Computed values

niobia (Cmmm, No. 65) (-1% [001] uniaxial strain) was studied in DFT (PBEsol) (remark: doubtful), where its average electron effective mass equals 0.38 m_0. As measured, Nb2O5 (α) has an electron mass of 4 m_e (oxygen-deficient, n-type, Seebeck effect).